Task: estimate the r2SCAN+rVV10 result for atomic Cl adsorbed on zinc-blende ZnS(110), with one H2S for each top Zn, a third of them split into SH and H (coverage 0.82 per nm²) (remark: not checked against measurements; the surface is metastable, as it has a lower form; at best metastable, as a reacted form is lower in r2SCAN+rVV10).
Answer: adsorption energy, defined as E(adsorbate/surface) − E(surface) − E(free adsorbate) -1.37 eV and adsorption energy relative to ½ Cl2 -0.06 eV

Task: estimate the RPBE-D3//r2SCAN+rVV10 result for HCHO adsorbed on Si(100)-(2×1), with one H on each dimer atom (coverage 0.85 per nm², intact) (remark: not checked against measurements; at best metastable, as a reacted form is lower in r2SCAN+rVV10).
Answer: adsorption energy, defined as E(adsorbate/surface) − E(surface) − E(free adsorbate) -0.18 eV

Q: What does RPBE-D3//r2SCAN+rVV10 give for O2 on CH3-passivated amorphous SiO2 with 4.1 Si-bound CH3 groups per square nanometre (coverage 0.69 per nm², intact) (remark: not checked against measurements; one small patch, and a learned potential made the glass; at best metastable, as a reacted form is lower in r2SCAN+rVV10)?
A: The adsorption energy, defined as E(adsorbate/surface) − E(surface) − E(free adsorbate) is -0.10 eV.

Q: What does RPBE-D3//r2SCAN+rVV10 give for H2S adsorbed on bare monoclinic WO3(001) (coverage 0.92 per nm², intact) (remark: not checked against measurements)?
A: The adsorption energy, defined as E(adsorbate/surface) − E(surface) − E(free adsorbate) is -0.69 eV.

Q: What does optB88-vdW//rev-vdW-DF2 give for PF3 adsorbed on Si-terminated tetragonal MoSi2(112) (remark: the same calculation in rev-vdW-DF2 missed its lab check)?
A: The energy of adsorption (negative = exothermic) is -0.38 eV and the ΔEf (vs. HF(g), PH3(g), H2(g)) is -1.92 eV.

Q: What does rev-vdW-DF2 give for CH4 adsorbed on the clean NiSi(010) surface, indexed in the Pnma setting with b shortest (coverage 0.89 per nm², intact) (remark: not checked against measurements; the thin slab distorts; the surface is metastable, as it has a lower form)?
A: The adsorption energy, defined as E(adsorbate/surface) − E(surface) − E(free adsorbate) is -0.12 eV.

Task: estimate the rev-vdW-DF2 result for benzene adsorbed on Mo(110), with half a layer of O in threefold hollows (2×1) (coverage 0.89 per nm², intact) (remark: not checked against measurements).
Answer: adsorption energy, defined as E(adsorbate/surface) − E(surface) − E(free adsorbate) -0.61 eV

Task: estimate the ωB97M-V//r2SCAN+rVV10 result for CO adsorbate on a hydroxylated α-Al2O3(0001) surface with a bridging OH coverage of 15.3 per nm² (coverage 0.73 per nm², intact) (remark: not checked against measurements).
Answer: adsorption energy, defined as E(adsorbate/surface) − E(surface) − E(free adsorbate) -0.21 eV

Task: estimate the RPBE//rev-vdW-DF2 result for C2H6 adsorbed on the nitrogen-terminated (10-11) face of epsilon-phase TaN (remark: the same calculation in rev-vdW-DF2 missed its lab check).
Answer: energy of adsorption (negative = exothermic) -0.02 eV and formation energy relative to CH4(g) and H2(g) 0.81 eV

Q: What does rev-vdW-DF2//r2SCAN+rVV10 give for aniline adsorbed on bare hexagonal La2O3(0001) (coverage 0.83 per nm², intact)?
A: The adsorption energy, defined as E(adsorbate/surface) − E(surface) − E(free adsorbate) is -0.95 eV.

Task: estimate the rev-vdW-DF2//r2SCAN+rVV10 result for EtSH adsorbed on bare rutile TiO2(110) (coverage 0.87 per nm², intact) (remark: not checked against measurements; depends on the slab's thickness).
Answer: adsorption energy, defined as E(adsorbate/surface) − E(surface) − E(free adsorbate) -1.06 eV

Q: What does ωB97M-V//r2SCAN+rVV10 give for SiH4 adsorbed on diamond(100)-(2×1) with one H on each dimer atom (coverage 0.99 per nm², intact) (remark: not checked against measurements)?
A: The adsorption energy, defined as E(adsorbate/surface) − E(surface) − E(free adsorbate) is -0.21 eV.